Computed values

With DFT-PBEsol, we obtain for a sheet of HfSe3 an ionization potential of 5.18 eV.

With optB88-vdW, we obtain for a (100) slab of orthorhombic AgInSe2 (thickness t = 11.0 Å) an ionization potential of 5.70 eV.

Calculations on a (11-20) slab of PdZnF6 (palladium zinc fluoride) in R-3 (thickness t = 10.0 Å) with DFT-r2SCAN yield an ionization potential of 8.99 eV.

With DFT-PBEsol, we obtain for a (010) slab of orthorhombic-I ZrO2 (thickness t = 10.0 Å) an ionization potential of 7.15 eV.

With DFT-HSE06, we obtain for a (100) slab of PtSiS in Pca2_1 (thickness t = 8.6 Å) an ionization potential of 5.21 eV.

Calculations on a (001) slab of Ba2NbN3 (barium niobium nitride) in C2/c (thickness t = 6.6 Å) with DFT-r2SCAN yield an ionization potential of 3.52 eV.

Calculations on v(Y)^{0} in a sheet of YHBrI (36-atom host supercell) with DFT-HSE06 (remark: doubtful) yield an ionization potential of 6.34 eV.

Calculations on a (11-20) thin film of HgZn2S3 (mercury zinc sulfide) (≈8-Å-thick layer, indices in the ordered crystal's lattice basis) with PBEsol+D3(BJ) yield an ionization potential of 5.91 eV.

With HSE06+D3, we obtain for a 2D sheet of ordered W0.5Mo0.5SSe in C2/m (2L) an ionization potential of 6.22 eV.

With SG4, we obtain for a (11-20) slab of ordered Cd0.4Hg0.2Zn0.4Se in R3m (thickness t = 6.3 Å) an ionization potential of 5.47 eV.

With DFT-PBEsol, we obtain for the (010) surface of Ge2SeTe in Cm (8.1 Å film) an ionization potential of 4.74 eV.

With DFT-PBEsol, we obtain for a (100) slab of SrTiN2 (strontium titanium nitride) in P4/nmm (thickness t = 17.3 Å) an ionization potential of 3.49 eV.

Calculations on the (11-20) surface of CdInAsS in R3m (10.6 Å film) with HISS yield an ionization potential of 5.98 eV.

Calculations on a (111) slab of vacancy-ordered double perovskite Cs2TeBr6 in Fm-3m (thickness t = 6.3 Å) with DFT-HSE06 yield an ionization potential of 6.41 eV.

Calculations on a (100) slab of ordered Cd0.4Hg0.4Zn0.2Se in I-4m2 (thickness t = 8.5 Å) with SG4 yield an ionization potential of 5.30 eV.

With DFT-r2SCAN, we obtain for a (11-20) slab of La2FeSnO6 (lanthanum iron tin oxide) in R-3 (thickness t = 11.6 Å) (remark: not the ground state) an ionization potential of 5.07 eV.

Calculations on a (010) slab of InAlTe3 (indium aluminum telluride) in P2_1/c (thickness t = 8.1 Å) with DFT-HSE06 yield an ionization potential of 5.96 eV.

Calculations on a (110) slab of Pb4SnSeTe4 in I4mm (thickness t = 12.7 Å) with DFT-r2SCAN yield an ionization potential of 4.45 eV.

With DFT-HSE06, we obtain for a (10-11) slab of SrMn2F6 (strontium manganese fluoride) in P-31m (thickness t = 14.0 Å) an ionization potential of 6.47 eV.

With DFT (LDA), we obtain for the (110) surface of Cs2KRhCl6 in Fm-3m (11.2 Å film) an ionization potential of 5.55 eV.

With BEEF-vdW, we obtain for a (100) slab of ordered In0.8Al0.2Sb in I-4m2 (thickness t = 6.9 Å) an ionization potential of 4.84 eV.

With rVV10, we obtain for a 2D sheet of Hf3SnS8 (hafnium tin sulfide) in P2/m (2L) an ionization potential of 6.67 eV.

Calculations on the (10-10) surface of Rb2AuCl in R-3m (8.1 Å film) with DFT-HSE06 yield an ionization potential of 3.30 eV.

Calculations on a 2D sheet of ordered W0.5Mo0.5STe with DFT-HSE06 (remark: doubtful) yield an ionization potential of 4.76 eV.